Calculated properties

Formula; Space group; Theory; Result
Sc2Ge; P4/nmm; r²SCAN; "average Bader volume of Sc 14.3 Å³; average Bader volume of Ge 33.3 Å³"
YRhGe3; P2/m; r²SCAN; "Ge 4p electron count per atom (filled states) 2.7; DOS-weighted average of E − E_F over occupied Ge 4p states -3.45 eV"
NaAg2AsO4; I-42m; r²SCAN; "energy above the hull (EAH) 32 meV atom⁻¹; cohesive energy 3.73 eV atom⁻¹; mass density 5.21 g/cm3"
SnVI4; C2/m; r2SCAN+U+rVV10 shifted to the HSE06 gap; "computed absorption onset relative to the band gap 0.13 eV; photon energy at which the direct absorption coefficient reaches 10 μm⁻¹ 3.29 eV; direct absorption coefficient at 589 nm 0.00 per μm; ideal solar cell efficiency η (thickness L = 0.5 μm, direct absorption) 8.8 %"
La4Sb2N2Se; C2/m; r2SCAN+rVV10; computed E_gap with SO coupling 0.00 eV
FeCr2TiO6; P1; r2SCAN+U; "pressure derivative of the band gap 0.9 meV/GPa; computed change in band gap per unit volumetric strain -0.19 eV; computed change in the smallest direct energy gap per unit volumetric strain -0.45 eV; volume scaling exponent of the magnetic moment 0.23; bulk modulus 212 GPa"
Sc3NiGe3; C2/m; r²SCAN; "unscreened free-electron (Drude) plasma energy 2.58 eV; lowest bare plasma energy over all polarisations 2.28 eV; energy of the lowest plasmon mode 16.13 eV; solar absorptivity of the opaque material 50 %; luminous transmittance of a 10 nm thick film 30 %; width of the photon-energy range with hyperbolic dispersion 0.00 eV"
Dy2Re3Si5; P4/mnc; r²SCAN; "Dy 5d electron count per atom (filled states) 2.3; DOS-weighted average of E − E_F over occupied Dy 5d states -3.08 eV; Re 5d electron count per atom (filled states) 6.3; DOS-weighted average of E − E_F over occupied Re 5d states -2.85 eV; Si 3p electron count per atom (filled states) 2.7; DOS-weighted average of E − E_F over occupied Si 3p states -4.13 eV"
Gd3Cu2CmO8; P4mm; r2SCAN+U; "magnitude of the Gd spin magnetic moment with spin-orbit coupling 6.82 μ_B; magnitude of the Cu spin magnetic moment with spin-orbit coupling 0.54 μ_B; Cm-site μ_spin magnitude (incl. SO coupling) 6.12 μ_B"
Sc4Cu3Au; Pmmm; r²SCAN; "Sc 3d projected DOS at the Fermi level (states/eV per Sc atom) 0.80; Cu 3d projected DOS at the Fermi level (states/eV per Cu atom) 0.11; Au 5d projected DOS at the Fermi level (states/eV per Au atom) 0.078"
Sc4RuCu2Zn; R-3m; r²SCAN; "ruthenium electric field gradient (V_zz) 1.59 ×10²¹ V/m²; EFG asymmetry (Ru) 0.00; Ru quadrupolar coupling constant C_Q (absolute value) 17.7 MHz; frequency of the uppermost Ru NQR line 5.31 MHz; copper electric field gradient (V_zz) -0.55 ×10²¹ V/m²; EFG asymmetry (Cu) 0.00"
TiNiPtGa; F-43m; r²SCAN; mass density 11.1 g/cm3